1. amorphous HfO2 surface at a coverage of 6.7 F atoms per nm², surface Hf atom (bonded to 5 O and F, and to N of the adsorbate; 3.3 Å below the adsorbate-free surface's top heavy atom) beside intact adsorbed HfCp(NMe2)3, adsorbate coverage of 0.84 per nm²: r2SCAN+rVV10 (remark: one small patch, and a learned potential made the glass; the surface is metastable, as it has a lower form) Hf-O bond length (min) 2.01 Å, max. Hf-O bond distance 2.47 Å, interatomic distance between bonded Hf and F atoms 2.08 Å, surface–adsorbate Hf–N bond length 2.51 Å